r²SCAN ΔSCF on r²SCAN+rVV10 geometries predicts that a C atom (in C2H3O2; bonded to 2 O and C) of reacted acetic acid (split into C2H3O2 (on Si) and H (on O)) on amorphous SiO2 after drying, with 1.4 free OH/nm² and exposed, strained Si centers (coverage 0.69 × 10¹⁴ cm⁻²) (remark: not checked against measurements; one small patch, and a learned potential made the glass; the surface is metastable, as it has a lower form; other products may be lower) has an initial-state C 1s binding energy shift with respect to C bound to 2 O and another C in gaseous AcOH of 0.96 eV.

r²SCAN ΔSCF on r²SCAN+rVV10 geometries predicts that a C atom (in C6H16N, which has no bond to the surface; bonded to 3 H and C; one of 3 alike) of reacted NEt3 (turned into C6H16N (with H from the slab, with no bond to the surface)) on Ru(0001) fully covered with fcc-site H (coverage 0.99 × 10¹⁴ cm⁻²) (remark: not checked against measurements; other products may be lower) has an initial-state part of the C 1s shift (relative to C bonded to 3 H and C in gaseous NEt3, after adding the adsorbate-free surface's work function) of 2.47 eV.

r²SCAN ΔSCF on r²SCAN+rVV10 geometries predicts that a C atom (bonded to 3 H and Si; one of 3 alike) of intact adsorbed SiMe3(OH) on clean (110) surface of RuAl (coverage 1.00 × 10¹⁴ cm⁻²) (remark: not checked against measurements) has an initial-state part of the C 1s shift (relative to C bonded to 3 H and Si in gaseous SiMe3(OH), after adding the adsorbate-free surface's work function) of 1.25 eV.

r²SCAN ΔSCF on r²SCAN+rVV10 geometries predicts that a C atom (bonded to 2 O, and to O and Hf of the surface) of intact adsorbed CO2 on monoclinic HfO2(-111) hydroxylated to 2.3 bridged and 2.3 terminal OH groups/nm² (coverage 0.76 × 10¹⁴ cm⁻²) (remark: not checked against measurements; at best metastable, as a reacted form is lower) has an initial-state component of the C 1s binding energy shift with respect to C coordinated by 2 O atoms in gaseous CO2 of 0.04 eV.

r²SCAN ΔSCF on r²SCAN+rVV10 geometries gives a C atom (bonded to 3 H and C; one of 4 alike) of intact adsorbed Si(OEt)4 on adsorbate-free Mo(110) (coverage 0.89 × 10¹⁴ cm⁻²) (remark: not checked against measurements; partly dissociated, with a bond stretched by over 18%) an initial-state part of the C 1s shift (relative to C bonded to 3 H and C in gaseous Si(OEt)4, after adding the adsorbate-free surface's work function) of 1.43 eV.

r²SCAN ΔSCF on r²SCAN+rVV10 geometries gives a C atom (in a molecule with no bond to the surface; bonded to 2 O and C) of intact adsorbed acetic acid on dimerized Si(100) (2×1) fully covered by OH/H pairs, one per dimer, with the OH groups in line along one side of the row (coverage 0.85 × 10¹⁴ cm⁻²) (remark: not checked against measurements; at best metastable, as a reacted form is lower) an initial-state C 1s binding energy shift with respect to C bound to 2 O and another C in gaseous AcOH of 0.24 eV.

r²SCAN ΔSCF predicts that a defect pair of C substituting for O and an O vacancy (C_O–V_O) in m-zirconia (charge -2, on the O site with 4 Zr at 2.15 to 2.27 Å, atom: C with 4 Zr at 2.11 to 2.18 Å and 2 O at 2.64 to 2.73 Å, part of the defect) (remark: such values missed their lab check) has an initial-state term of ΔE_B(C 1s) (reference: interstitial C, defect charge +4) of -10.24 eV.

r²SCAN ΔSCF on r²SCAN+rVV10 geometries gives a C atom (bonded to 3 H and C) of intact adsorbed BuSH on clean (110) surface of NiAl (coverage 1.08 × 10¹⁴ cm⁻²) (remark: not checked against measurements) an initial-state part of the C 1s shift (relative to C bonded to 3 H and C in gaseous BuSH, after adding the adsorbate-free surface's work function) of 0.67 eV.

r²SCAN ΔSCF on r²SCAN+rVV10 geometries predicts that a C atom (in C2H6NSi; bonded to 3 H and N; one of 2 alike) of reacted SiH3(NMe2) (split into C2H6NSi (on Rh) and 3 × H (on Rh)) on adsorbate-free Rh(111) (coverage 1.01 × 10¹⁴ cm⁻²) (remark: not checked against measurements; other products may be lower) has an initial-state part of the C 1s shift (relative to C bonded to 3 H and N in gaseous SiH3(NMe2), after adding the adsorbate-free surface's work function) of 1.06 eV.

r²SCAN ΔSCF gives C on O's site next to C on O's site in α-Al2O3 [R-3c] (charge -2, atom: C with 4 Al at 1.89 to 2.05 Å and 1 C at 1.90 Å, part of the defect) (remark: such values missed their lab check) an initial-state component of the C 1s XPS chemical shift, referenced to carbon substituting for aluminum in the +1 charge state of -11.01 eV.

r²SCAN ΔSCF on r²SCAN+rVV10 geometries gives a C atom (bonded to H, C and N; 4.3 Å above the adsorbate-free surface's top heavy atom) of intact adsorbed imidazole on adsorbate-free Cu(111) (coverage 1.14 × 10¹⁴ cm⁻²) (remark: not checked against measurements) an initial-state part of the C 1s shift (relative to C bonded to H, C and N in gaseous imidazole, 1.37 and 1.37 Å from its heavy neighbours, after adding the adsorbate-free surface's work function) of 2.07 eV.

r²SCAN ΔSCF on r²SCAN+rVV10 geometries gives a C atom (bonded to H and 2 C) of intact adsorbed hexafluoroacetylacetone (enol) on Si0.5Ge0.5(100)-p(2×2) (clean, asymmetric-dimer model) (coverage 0.82 × 10¹⁴ cm⁻²) (remark: not checked against measurements; one random arrangement of the alloy) an initial-state part of the C 1s shift (relative to C bonded to H and 2 C in gaseous Hhfac) of -0.22 eV.

r²SCAN ΔSCF on r²SCAN+rVV10 geometries gives a C atom (in C4H10AlO; bonded to 3 H and Al) of reacted AlMe2(OiPr) (split into C4H10AlO (on W) and CH3 (on W)) on adsorbate-free W(110) (coverage 0.88 × 10¹⁴ cm⁻²) (remark: not checked against measurements; other products may be lower) an initial-state part of the C 1s shift (relative to C bonded to 3 H and Al in gaseous AlMe2(OiPr), after adding the adsorbate-free surface's work function) of 0.94 eV.

r²SCAN ΔSCF on r²SCAN+rVV10 geometries predicts that a C atom (bonded to 2 O, and to O of the surface) of intact adsorbed CO2 on clean (100) surface of MgO (coverage 0.71 × 10¹⁴ cm⁻²) (remark: not checked against measurements) has an initial-state component of the C 1s binding energy shift with respect to C coordinated by 2 O atoms in gaseous CO2 of -1.32 eV.

r²SCAN ΔSCF on r²SCAN+rVV10 geometries predicts that a C atom (in CH3Zn; bonded to 3 H and Zn) of reacted ZnMe2 (split into CH3Zn (on Ir) and CH3 (on Ir)) on adsorbate-free Ir(111) (coverage 0.98 × 10¹⁴ cm⁻²) (remark: not checked against measurements; other products may be lower) has an initial-state part of the C 1s shift (relative to C bonded to 3 H and Zn in gaseous ZnMe2, after adding the adsorbate-free surface's work function) of 0.72 eV.

r²SCAN ΔSCF on r²SCAN+rVV10 geometries gives a C atom (bonded to 2 H and 2 C; 2.9 Å above the adsorbate-free surface's top heavy atom) of intact adsorbed butanal on clean (100) surface of TiN (coverage 0.86 × 10¹⁴ cm⁻²) (remark: not checked against measurements) an initial-state part of the C 1s shift (relative to C bonded to 2 H and 2 C in gaseous butanal, 1.52 and 1.52 Å from its heavy neighbours, after adding the adsorbate-free surface's work function) of -0.40 eV.

r²SCAN ΔSCF predicts that a defect pair of a C-on-Si antisite defect and a H interstitial defect (C_Si–H_i) in 4H-silicon carbide [P63mc] (4H polytype, charge -1, on the Si site with 4 C at 1.88 to 1.89 Å, atom: C with 1 H at 1.11 Å and 3 C at 1.62 to 1.63 Å, part of the defect) (remark: such values missed their lab check) has an initial-state term of ΔE_B(C 1s) (reference: mean over C sites in the perfect lattice) of 1.14 eV and a final-state relaxation contribution to the C 1s BE shift from the perfect-lattice C site average of 0.00 eV.

r²SCAN ΔSCF on r²SCAN+rVV10 geometries gives a C atom (bonded to 2 H, O and C) of intact adsorbed EtOH on clean (110) surface of GaAs (coverage 0.74 × 10¹⁴ cm⁻²) (remark: not checked against measurements) an initial-state part of the C 1s shift (relative to C bonded to 2 H, O and C in gaseous EtOH) of 1.42 eV.

r²SCAN ΔSCF on r²SCAN+rVV10 geometries gives a C atom (bonded to 3 H and Si; one of 4 alike) of intact adsorbed SiMe3(NHSiMe3) on distorted cubic TaN(100) without adsorbates (coverage 0.65 × 10¹⁴ cm⁻²) (remark: not checked against measurements; the thin slab distorts; the surface is metastable, as it has a lower form; the slab is probably too thin, so it may be 0.4 eV off; at best metastable, as a reacted form is lower) an initial-state part of the C 1s shift (relative to C bonded to 3 H and Si in gaseous SiMe3(NHSiMe3), after adding the adsorbate-free surface's work function) of 1.19 eV.